{"compound": "amorphous GeSe", "system": "reaction Ge-Ge + CH3OH → Ge-OCH3 + H-Ge of one molecule with one Ge-Ge bond, at one 2.55 Å bond picked for a low transition state, with the attacked Ge bonded to 1 Se and 3 Ge, and the leaving Ge to 3 Se and 1 Ge at angles of 110°, 110° and 127° to the bond", "method": "PBE0-D3(BJ) on r2SCAN+rVV10 geometries", "remark": "not checked against measurements; a learned potential made the glass; other bonds change too", "energy of the molecule beside the bond before it reacts (relative to the free gas and the empty glass) [eV]": 0.59}
{"compound": "gas-phase protolysis MoO2(acac)2 + HN(CH3)2 → MoO2(N(CH3)2)(acac) + Hacac", "system": "Hacac: acetylacetone (enol), acac: acetylacetonate", "method": "ωB97X-D3(BJ)", "Mo-N distance (new bond in the first product) [Å]": 1.92, "Mo-N Mayer bond order (new bond in the first product)": 1.09, "Hirshfeld charge on the Mo in the first product [e]": 0.91, "H-O distance (new bond in the second product) [Å]": 1.01, "H-O Mayer bond order (new bond in the second product)": 0.86}
{"compound": "SiCl2* dissociation to SiCl* and Cl* on the Co/Si-terminated CoSi(100) surface at a preadsorbed O coverage of 10.2 nm⁻²", "system": "1.17 nm² cell", "method": "RPBE//rev-vdW-DF2", "remark": "not checked against measurements; the surface itself rearranges; the layer rearranges into a lower form than its reference; an adsorbed state may be short-lived; may include a further rebuilding of the surface", "reaction energy (each species adsorbed separately) [eV]": -0.26}
{"compound": "amorphous InGaZnO4 surface with 6.9 OH groups per nm²", "system": "band of the Hf-Cl stretch of Cl bonded to Hf (one mode per cell) at the reacting site after the step O-H* + O-HfCl3* → (O)2HfCl2* + HCl (earlier: HfCl4 binds at O-H and loses Cl as HCl), 1.2 nm² cell", "method": "r2SCAN+rVV10", "remark": "such values missed their lab check in r2SCAN+rVV10; one small patch, and a learned potential made the glass; the product may have lower forms; less sure, as it couples to atoms that were held", "harmonic wavenumber [cm-1]": 348, "harmonic wavenumber with D in place of H [cm-1]": 351}